Computed values

| Compound | Space group | observed | Functional | Static dielectric constant |
|---|---|---|---|---|
| pyrochlore La2Hf2O7 | Fd-3m | La2Hf2O7 (pyrochlore, Fd-3m): static permittivity = 22 (298 K, approximate, 25 nm epitaxial film on Si(001), high frequency, C-V accumulation capacitance) | HSE06 | 27 |
| pseudowollastonite-type SrGeO3 | C2/c | SrGeO3 (perovskite, Pm-3m): static permittivity = 100 (approximate, powdered compact, capacitance at 100 kHz, decompressed high-pressure phase, far-IR reflectivity and capacitance) | r2SCAN | 8 |
| Cd(IO3)F | P212121 | - | HSE06 | 10 |
| Ba6Sc2Ga4O15 | Cc | - | r2SCAN | 24 |
| ScNbO4 | C2/c | - | r2SCAN | 28 |
| Mg2ZnO3 | P-3m1 | - | r2SCAN | 14 |
| Ca3BN3 | P4/mmm | - | r2SCAN | 16 |
| baddeleyite-type TaON | - | - | HSE06 | 24 |
| SrMgHf7O16 | P1 | - | PBE0 | 18 |
| ordered Hg0.2Cd0.8Te | R3m | - | r2SCAN+rVV10 | 12 |
| La3YO6 | Ia-3 | - | HSE06 | 16 |
| LiGdO2 | Pnma | - | r2SCAN, with HSE06's ε∞ | 16 |